First-principles data

Formula & Space group & Functional & Remark & Energy of formation [eV per atom] \\
\hline
Ge3Si6C & R3m & LDA & doubtful: it includes the strain energy of another functional's geometry & 0.24 \\
triclinic ordered YGaI0.5Cl3.5 & P1, No. 1 & r2SCAN+rVV10 & - & -1.93 \\
monoclinic Fe2P2O7 & C2/m, No. 12 & mBEEF & doubtful: it includes the strain energy of another functional's geometry & -2.11 \\
In6AlP7 & R3m & r2SCAN & - & -0.41 \\